DFT results

## orthorhombic As1 B2 P1 [Pmc2₁]
GGA-PBEsol results
computed smallest direct gap: 0.968 eV

## CaThBr6 [C2/m]
DD-RSH-CAM results
computed bandgap energy: 6.2 eV